Simulation summary

r2SCAN+rVV10 gives a top In atom (originally bonded to 5 O) carrying 3 Cl and 2 py (the surface has 3 H on its O atoms; py = pyridine) on clean bixbyite In2O3(111) (1.78 nm² slab cell) (remark: a state may be metastable) a Bader charge on In of 1.81 e, a Q_Bader(ligands, total) of -1.79 e, an outward shift of the In atom of 2.49 angstrom, a shortest In–surface bond length of 2.12 angstrom and a no. of In-surface bonds left of 1.
r2SCAN+rVV10 predicts that a neutral In atom on Ga's site in clean GaN(10-10) under −3.0% biaxial strain (in-plane supercell area 1.24 nm²) has a Bader charge of the In atom (in the top atomic layer) of 1.48 e, a Bader charge of the In atom (in the second atomic layer) of 1.57 e, a Bader charge of the In atom (in the third atomic layer) of 1.58 e, a Bader charge of the In atom (in the fourth atomic layer) of 1.59 e and a Bader charge of the In atom (in the sixth atomic layer) of 1.59 e.